{"compound": "pristine Mo(110)", "system": "O atom (bonded to C and Ti) of intact adsorbed Ti(OiPr)4, surface concentration Γ = 0.65 nm⁻²", "method": "PBEsol ΔSCF on r2SCAN+rVV10 geometries", "remark": "its lab check passed, but had no case like this; the hole is probably overscreened in this small cell; a charge-transfer final state, so the main line may lie higher", "core-level O 1s binding energy (from the Fermi level, calibrated to one measured line) [eV]": 531.66}
{"compound": "W(110)/m-HfO2(010)/W(110) stack with 5.6 extra O atoms per nm²", "system": "O atom (bonded to 3 Hf at 2.02 to 2.12 Å; 2.2 Å from the defect's centre; 3.8 Å into the monoclinic HfO2(010) from the electrode's outer plane) at an O vacancy (1.9 Å into the monoclinic HfO2(010) from the electrode's outer plane) in a stack", "method": "LAK ΔSCF on r2SCAN geometries", "remark": "atoms' shifts narrowly missed their lab check; one small model of the interface; the oxide's binding energies are probably too high", "core-level O 1s binding energy (from the Fermi level, calibrated to one measured line) [eV]": 530.62}
{"compound": "SiO2(101) (α-cristobalite, single SiOH: 4.9 nm⁻²)", "system": "O atom (in C5CrO5; bonded to C; accepting an H bond from O; one of 4 alike) of the adsorbed product of the step Cr(CO)6 → Cr(CO)5* + CO, surface concentration Γ = 0.61 nm⁻²", "method": "PBEsol ΔSCF on r2SCAN+rVV10 geometries", "remark": "its lab check passed, but had no case like this; the product may have lower forms", "core-level O 1s binding energy (from the vacuum level of the adsorbate-free surface, calibrated to one measured line) [eV]": 538.80, "core-level O 1s binding-energy shift (relative to the substrate's own line) [eV]": 0.86}
{"compound": "bare m-ZrO2(-111) surface", "system": "surface O atom (bonded to 2 Zr, and to Si of the adsorbate; 0.2 Å above the adsorbate-free surface's top heavy atom) beside reacted SiH3Cl (split into SiH3 (on O) and Cl (on Zr)), surface concentration Γ = 0.75 nm⁻²", "method": "PBEsol ΔSCF on r2SCAN+rVV10 geometries", "remark": "its lab check passed, but had no case like this; other products may be lower", "core-level O 1s binding energy (from the vacuum level of the adsorbate-free surface, calibrated to one measured line) [eV]": 536.29, "core-level O 1s binding-energy shift (relative to the substrate's own line) [eV]": 0.95}
{"compound": "fluorinated monoclinic HfO2(-111) surface (18.3 F/nm²)", "system": "surface O atom (bonded to 3 Hf; 3.3 Å below the adsorbate-free surface's top heavy atom; one of 2 alike) beside intact adsorbed Zr(NMe2)4, surface concentration Γ = 0.76 nm⁻²", "method": "PBEsol ΔSCF on r2SCAN+rVV10 geometries", "remark": "its lab check passed, but had no case like this; the surface is metastable, as it has a lower form; a bond of the surface opens", "core-level O 1s binding energy (from the vacuum level of the adsorbate-free surface, calibrated to one measured line) [eV]": 537.47, "core-level O 1s binding-energy shift (relative to the substrate's own line) [eV]": -0.36}
{"compound": "pristine (10-10) facet of β-phase Si3N4", "system": "O atom (in C5H7O2; bonded to C, and to Si of the surface; one of 2 alike) of reacted acetylacetone (enol) (split into C5H7O2 (on Si) and H (on N)), surface concentration Γ = 0.76 nm⁻²", "method": "r2SCAN ΔSCF on r2SCAN+rVV10 geometries", "remark": "its lab check passed, but had no case like this; other products may be lower; less sure, as electrons probably drifted into a level that the hole pulls down", "core-level O 1s binding energy (from the vacuum level of the adsorbate-free surface, calibrated to one measured line) [eV]": 539.08}
{"compound": "TiN(111)–Hf0.5Zr0.5O2–TiN(111) sandwich structure with Hf0.5Zr0.5O2 in the orthorhombic phase", "system": "added O atom (bonded to 6 Ti at 2.13 to 2.25 Å; 1.2 Å into the electrode from the electrode's outer plane that the polarization points towards) at O on N's site (1.2 Å into the electrode from the electrode's outer plane that the polarization points towards) in a stack", "method": "LAK ΔSCF on r2SCAN geometries", "remark": "atoms' shifts narrowly missed their lab check; one small model of the interface; the stack's own moments are left out", "core-level O 1s binding energy (from the Fermi level, calibrated to one measured line) [eV]": 531.76}
{"compound": "bare Cu(100)", "system": "O atom (bonded to Mo, and to 2 Cu of the surface) of intact adsorbed MoO2Cl2, coverage 0.99 per nm²", "method": "PBEsol ΔSCF on r2SCAN+rVV10 geometries", "remark": "its lab check passed, but had no case like this; at best metastable, as a reacted form is lower", "core-level O 1s binding energy (from the Fermi level, calibrated to one measured line) [eV]": 530.74}
{"compound": "Al2O3 (amorphous, 7.2 surface OH per nm²)", "system": "surface O atom (bonded to H and Al, and to Mo of the adsorbate; 0.6 Å below the adsorbate-free surface's top heavy atom) beside reacted Mo(NtBu)2(NMe2)2 (turned into C12H31MoN4 (with H from the slab, on O)), surface concentration Γ = 0.45 nm⁻²", "method": "PBEsol ΔSCF on r2SCAN+rVV10 geometries", "remark": "its lab check passed, but had no case like this; one small patch, and a learned potential made the glass; the surface is metastable, as it has a lower form; other products may be lower", "core-level O 1s binding energy (from the vacuum level of the adsorbate-free surface, calibrated to one measured line) [eV]": 536.96, "core-level O 1s binding-energy shift (relative to the substrate's own line) [eV]": 0.91}
{"compound": "clean NiSi(010) (Pnma setting, b the shortest axis)", "system": "O atom (bonded to C, and to Si of the surface) of intact adsorbed HCHO, surface concentration Γ = 0.89 nm⁻²", "method": "r2SCAN ΔSCF on r2SCAN+rVV10 geometries", "remark": "its lab check passed, but had no case like this; the thin slab distorts; the surface is metastable, as it has a lower form", "core-level O 1s binding energy (from the Fermi level, calibrated to one measured line) [eV]": 531.05}
{"compound": "hydroxylated wurtzite ZnO(10-10) with 3.0 terminal OH, 3.0 bridging OH and 3.0 H2O per nm²", "system": "surface O atom (bonded to Zn, and to Si of the adsorbate; accepting 2 H bonds from O; 0.1 Å above the adsorbate-free surface's top heavy atom) beside the adsorbed product of the step O-H* + Si2Cl6 → O-Si(SiCl3)Cl2* + HCl (SiCl3 = trichlorosilyl), surface concentration Γ = 0.75 nm⁻²", "method": "HSE06 ΔSCF on r2SCAN+rVV10 geometries", "remark": "its lab check passed, but had no case like this; the product may have lower forms", "core-level O 1s binding energy (from the vacuum level of the adsorbate-free surface, calibrated to one measured line) [eV]": 535.71, "core-level O 1s binding-energy shift (relative to the substrate's own line) [eV]": 0.76}
{"compound": "clean anatase TiO2(101) surface", "system": "O atom (bonded to H and C, and to Ti of the surface; donating an H bond to O) of intact adsorbed iPrOH, surface concentration Γ = 0.86 nm⁻²", "method": "r2SCAN ΔSCF on r2SCAN+rVV10 geometries", "core-level O 1s binding energy (from the vacuum level of the adsorbate-free surface, calibrated to one measured line) [eV]": 538.65, "core-level O 1s binding-energy shift (relative to the substrate's own line) [eV]": 3.07, "initial-state part of the O 1s shift (relative to the substrate's own line) [eV]": 1.16, "final-state (screening) part of the O 1s shift (relative to the substrate's own line) [eV]": 1.91}